Simulation summary

Crystal  Case  Functional  net Bader charge on O in the ground state [e]  Bader charge difference Δq of O (defective minus pristine crystal) [e]
baddeleyite (zirconium dioxide)  Hf_{Zr}-Ta_{Zr}, charge +1, atom: O with 1 Ta at 2.07 Å, 2 Zr at 2.18 to 2.32 Å and 1 Hf at 2.29 Å, 2.1 Å from the defect  r²SCAN  -1.32  0.04